First-principles data

[LDA] BaSrPtGa [R3m] (remark: doubtful: it relaxed to a cell whose proportions differ from the given one's by over 8%): volume = 32.1 Å³/atom
[GGA-PBEsol] Bi₂SbS [R3̄m, No. 166]: volume = 27.6 Å³/atom
[r2SCAN-L] Ba2AgN [R3m]: volume = 29.1 Å³/atom
[GGA-PBEsol] Pb4SeTe3 [P4/mmm], +1.5% biaxial strain in the (110) plane: volume = 33.2 Å³/atom
[HSE] Ga₂Al₃As₃Sb₂ [Imm2, No. 44]: volume = 25.4 Å³/atom
[HSE] La₂Rh₂Ag [P2/m, No. 10], biaxially strained by -1.2% in the (001) plane: volume = 23.4 Å³/atom
[GGA-PBEsol] Cu2IrMg [P4/mmm]: volume = 13.2 Å³/atom
[GGA-PBEsol] ZrNbSn [I4/mmm, No. 139], biaxially strained by +3% in the (110) plane: volume = 21.6 Å³/atom
[LDA] Ti3RePd2 [P4/mmm]: volume = 14.8 Å³/atom
[PET-OMat-S (machine-learned potential)] Mg₂PdIn [P4/mmm, No. 123]: volume = 18.9 Å³/atom
[r²SCAN] Zn3Au4Sn [Im-3m]: volume = 17.0 Å³/atom
[HSE] IrNiCuAl₃ [P4mm, No. 99]: volume = 12.7 Å³/atom
[r2SCAN+D3(BJ)] ZrOHI [R-3m]: volume = 15.9 Å³/atom
[SCAN+rVV10] Na₂CuPS₄ [I4̄, No. 82]: volume = 20.2 Å³/atom
[MACE-MPA-0 (machine-learned potential)] Rh4As4SO3 [Cm]: volume = 15.5 Å³/atom
[GGA-PBEsol] Pd₂Au₃In₃ [P6̄2m, No. 189]: volume = 18.0 Å³/atom
[PET-OMat-S (machine-learned potential)] HfSn₂ [I4/mcm, No. 140]: volume = 25.1 Å³/atom
[PET-OMAD-S (machine-learned potential)] CaSn2S3 [I4/mmm]: volume = 23.4 Å³/atom
[PET-OMat-S (machine-learned potential)] Mg₄SSe₂Te [P4̄m2, No. 115], +1.6% axial strain in the [110] direction: volume = 27.7 Å³/atom
[GGA-PBEsol] MgZnSe2 [P-4m2], 1 + 1 superlattice: volume = 24.2 Å³/atom
[SOGGA11] LiAg₂SbS₄ [I4̄, No. 82]: volume = 25.7 Å³/atom
[WC] Cs₄Na₂Li₂TeSe₃ [Fmm2, No. 42], pressurized to 1.5 GPa: volume = 30.4 Å³/atom
[GGA-PBEsol] KTlBa₂Br₆ [R3, No. 146]: volume = 41.1 Å³/atom
[GGA-PBEsol] Zn₃CdSSe₂Te [P1, No. 1], +1.6% axial strain in the [001] direction: volume = 24.3 Å³/atom